Compound, Space group, Theory, Calculated density [g/cm³], Energy above the convex hull of competing phases [meV per atom], Crystal binding energy relative to isolated atoms [eV per atom]
LiAgTe, P4/nmm, r2SCAN+rVV10, 5.77, 37, 3.02